A neutral Co vacancy in Ta4CoP [P4/mcc] (24-atom cell) was studied in DFT (r2SCAN), where its average outward relaxation of the first-neighbor shell around the defect equals -0.028 Å and its maximum host-atom displacement Δr_max equals 0.068 Å. Zr5Ru4Ni [P4/mmm, tetragonal] was studied in r²SCAN+rVV10 (remark: doubtful: it includes the strain energy of another functional's geometry), where its E_form equals -0.63 eV/atom. Within HSE12, a neutral Sn vacancy (4-fold site) in Co3Sn7 [Im-3m] (40-atom cell) is found to have a density of states within about 0.4 eV of the Fermi energy of 0.285 states/eV per atom. A neutral vacancy on the Se sublattice (V_Se) (site 1 of 4) in Sb6S2Se4Te3 [P1, triclinic] (30-site supercell) was studied in r²SCAN+D3(BJ), where its average outward relaxation of the first-neighbor shell around the defect equals -0.201 Å and its maximum host-atom displacement Δr_max equals 0.647 Å. Within optB86b-vdW, a neutral Ca-on-Sr antisite defect (Ca_Sr) in SrCaZn2As3 [P-1, triclinic] (28-site supercell) is found to have a calculated energy gap between occupied and unoccupied states of 0.167 eV. NbCoTe2 [P3m1, trigonal] was studied in DFT (LDA), where its E_form equals -0.49 eV/atom. The (10-10) surface plane of Y2Rh3Si [P63/mmc, hexagonal] (thickness t = 9.5 Å) was studied in SG4, where its density of states within about 0.2 eV of the Fermi energy equals 0.697 states/eV per atom. BaMnNiP2 [I-4m2, tetragonal] was studied in hybrid DFT (HSE06), where its density of states within about 0.4 eV of the Fermi energy equals 0.307 states/eV per atom.